Simulation summary

crystal  method  remark  result
Ama2 Sr2SnS4(100) on F-43m CdSe(110)  r²SCAN+rVV10  -  work of separation 0.715 J/m^2; minimum distance across the interface d<sub>min</sub> 2.62 Å; interface dipole Δ -1.26 eV
film of face-centered cubic aluminum (110) on orthorhombic potassium peroxide (111)  r²SCAN+rVV10 with HSE06 band edges  this method failed a lab check: a barrier's change between two metals on one substrate  Φ<sub>Bn</sub> 3.26 eV; Φ<sub>Bp</sub> 0.981 eV